Computed values

Calculations on a Te<sub>Se</sub>[0] center (site 2 of 2) in Zn<sub>6</sub>Se<sub>5</sub>Te (P31m) (pure-element reservoirs, 36-atom supercell) with PBEsol yield a formation energy of 0.7 eV. With rev-vdW-DF2, we obtain for a 2D sheet of ordered In<sub>0.5</sub>Ga<sub>0.5</sub>S (Cm) (1-layer) (remark: doubtful) an ionization energy of 5.8 eV. With PBEsol+DMFT, we obtain for a N<sub>i</sub>[0] center in LaCoNi (P-6m2) (supercell size: 24 atoms) a largest lasting moment of a d shell in the paramagnet of 0.652 μB and a largest instantaneous moment of a d shell of 1.577 μB. With PBEsol, we obtain for the Co<sub>2</sub>PtNi (100) surface (I4/mmm) (t<sub>film</sub> = 5.4 Å) a surface energy of 2.7 J/m². Calculations on TiFe<sub>2</sub>Zn<sub>20</sub> (Fd-3m) with SevenNet-0 (machine-learned potential) yield a Poisson's ratio (Hill average) of 0.385, a longitudinal speed of sound in a polycrystal of 4.153 km/s, a transverse speed of sound in a polycrystal of 1.797 km/s and an elastic Debye temperature of 247.9 K. With HISS+SOC, we obtain for ordered InP<sub>0.5</sub>Sb<sub>0.5</sub> (Ima2) (remark: doubtful: the gap is so narrow that the bands may be crossed or inverted) a computed smallest direct gap of 0.141 eV. With vdW-DF2, we obtain for a Fe<sub>Cu</sub> center (site 1 of 2) in tricopper silicide (Pmmn) (1/24 substitution) (remark: doubtful: the result may owe much to the strain of another method's geometry) a net spin moment of the cell of 1.146 μB and a largest spin moment on one atom of 1.220 μB. With r2SCAN+rVV10, we obtain for the (001) face of potassium tetrachloroferrate(III) (P2<sub>1</sub>/c) (t<sub>film</sub> = 4.9 Å) (remark: doubtful: it includes the strain energy of another functional's geometry) a surface energy of 0.1 J/m². Calculations on the Ti<sub>5</sub>Ta (10-10) surface (P-62m) (t<sub>film</sub> = 4.3 Å) with r2SCAN-L (remark: doubtful: it includes the strain energy of another functional's geometry) yield a surface energy of 1.8 J/m². With LDA, we obtain for In3Ga2Te5 (I4/mmm) (remark: doubtful: it includes the strain energy of another functional's geometry) a formation energy of -0.3 eV per atom. With r²SCAN, we obtain for Al<sub>4</sub>NP<sub>3</sub> (R3m) a formation energy of -0.7 eV per atom. With PBEsol, we obtain for a Pb<sub>Ag</sub> center (4-fold site) in Ag<sub>6</sub>GeSO<sub>8</sub> (I4<sub>1</sub>/amd) (1/12 substitution) a substitution energy of -1.6 eV.